First-principles data

Nb4GaC3 (space group P6_3/mmc), Hf on the Nb site (Hf_Nb) (3-fold site), dopant: Hf, 12.5%
functional: vdW-DF-C09
density of states within about 0.4 eV of the Fermi energy: 0.269 states/eV per atom

LaIr3Ni2 (space group P6/mmm)
functional: HSE06
density of states within about 0.4 eV of the Fermi energy: 0.562 states/eV per atom

La2Ir3AgSb4 (space group C222), Ga on the Sb site (Ga_Sb) (site 3 of 3), 1 of 12 replaced
functional: r2SCAN+SOC
density of states within about 0.4 eV of the Fermi energy: 0.472 states/eV per atom

SnMoS2Se2 (space group P1)
functional: HISS
density of states within about 0.4 eV of the Fermi energy: 0.198 states/eV per atom

NiCu3Al2 (space group P3m1), Si on the Al site (Si_Al) (site 3 of 4), dopant: Si, 25%
functional: optB86b-vdW
remark: doubtful: the cells may be in different spin or electronic states, so their differences needn't come from the stated change
density of states within about 0.4 eV of the Fermi energy: 0.533 states/eV per atom
total magnetization of the cell: 0.294 μB

Au3Cu (space group Pm-3m), Pd substituting for Cu, 25% Pd
functional: rev-vdW-DF2
density of states within about 0.4 eV of the Fermi energy: 0.311 states/eV per atom

CaMg8Al4 (space group C2/m)
functional: HSE06
density of states within about 0.4 eV of the Fermi energy: 0.341 states/eV per atom

SrNi4O8 (space group R-3m)
functional: r2SCAN
density of states within about 0.4 eV of the Fermi energy: 0.354 states/eV per atom
DOS spin polarization near EF: 12.97 %
largest local magnetic moment (spin contribution): 1.671 μB

Mo4Cr3 (space group P6/mmm), neutral Mo vacancy (15-fold site), 28-atom cell
functional: r2SCAN+rVV10
density of states within about 0.4 eV of the Fermi energy: 0.860 states/eV per atom

IrWO4 (space group I4_1md)
functional: OFR2
density of states within about 0.4 eV of the Fermi energy: 0.460 states/eV per atom

YbAl2Ge2 (space group P-3m1), neutral Al interstitial (Al_i), cell size N_atoms = 30
functional: r2SCAN-L
remark: doubtful
density of states within about 0.4 eV of the Fermi energy: 0.179 states/eV per atom

Ti3Fe8Al (space group P3m1), Ta on the Ti site (Ta_Ti) (next to 1 Al, 12 Fe and 3 Ti), 1 of 9 replaced
functional: optPBE-vdW
remark: doubtful
density of states within about 0.4 eV of the Fermi energy: 1.035 states/eV per atom
DOS spin polarization near EF: -3.96 %
total magnetization of the cell: 33.26 μB
largest local magnetic moment (spin contribution): 1.722 μB